Within r²SCAN on HSE06 geometries, a V_O-Nb_Zr pair in monoclinic ZrO₂ (charge -2, spin 1/2, on the O site with 4 Zr at a mean 2.21 Å, about C1 symmetry, nucleus: Zr with 7 O at 2.05 to 2.28 Å, 3.47 Å from the atom with the most spin) (remark: hardly checked against measurements for such a metal; the isotropic part lacks core polarization; in a test radical the isotropic part was over 25% off the all-electron value) is found to have a b(⁹¹Zr) (axial hf coupling, A∥ = a + 2b) of 0.52 MHz.